Calculated properties

Compound, Space group, System, Functional, Remark, Result
Sb6O7(SO4)2, Ccc2, -, DFT-r2SCAN, -, calculated band gap 3.8 eV
K₂NaVF₆, R3̄m, -, r2SCAN+U, -, formation energy -3.2 eV per atom
calcium tellurate, Pbcn, p-type conduction, r2SCAN+SOC, "The holes are so heavy that they may hop rather than move in bands, which the calculation assumes", Seebeck coefficient at 300 K (doping 1e+18 per cm³) 713 μV/K; Seebeck coefficient at 300 K (doping 1e+19 per cm³) 515 μV/K; Seebeck coefficient at 300 K (doping 1e+20 per cm³) 319 μV/K; Seebeck coefficient at 300 K (doping 1e+21 per cm³) 141 μV/K
MgHg₂CdS₄, I4̄2m, -, r2SCAN+rVV10 and r2SCAN, -, largest shear thickness coupling k2 11.1 %; largest clamped film e31f 0.67 C/m²; largest harvesting figure 3.7 GPa